{"formula": "cubic ZnHfF6", "sg": "Fm-3m", "xc": "DFT-PBEsol", "average volume per atom [A^3/atom]": 16.2}
{"formula": "rhombohedral LiTi8O13", "sg": "R-3", "case": "2 GPa", "xc": "CHGNet 0.3.0 (machine-learned potential)", "average volume per atom [A^3/atom]": 10.9}
{"formula": "hexagonal LaCl3", "sg": "P63/m", "case": "+3.6% biaxial strain in the (0001) plane", "xc": "revPBE+D3(BJ)", "average volume per atom [A^3/atom]": 27.1}
{"formula": "monoclinic TaWMoP3", "sg": "Cm", "case": "-3% (100) biaxial strain", "xc": "PET-MAD-S 1.6 (machine-learned potential)", "average volume per atom [A^3/atom]": 14.3}